r2SCAN+rVV10 run on Mo/o-Hf0.5Zr0.5O2/Mo stack in short circuit ((001)-oriented Pca2_1 film, (110)-oriented metal), 8 cation planes thick, ordered alloy, bcc Mo strained to fit the film, abrupt single-domain model, polarization counted from cubic fluorite, with Sr in place of all the outermost cations and 1 O removed for each outermost cation at its top interface (remark: not checked against measurements; such voltages were far off in lab checks, mostly with the wrong sign) finished: built-in potential at zero displacement field (top minus bottom electron barrier) = 0.68 V
r2SCAN+rVV10 run on a shorted capacitor of polar (Pca21) Hf0.5Zr0.5O2 (001) between W(110) electrodes, 8 cation planes thick, ordered alloy, bcc W strained to fit the film, single domain, polarization counted from cubic fluorite, with Ga in place of all the outermost cations and 1/2 O removed for each outermost cation at its top interface (remark: not checked against measurements; an interface reacted; such voltages were far off in lab checks, mostly with the wrong sign) finished: built-in potential at zero displacement field (top minus bottom electron barrier) = 0.64 V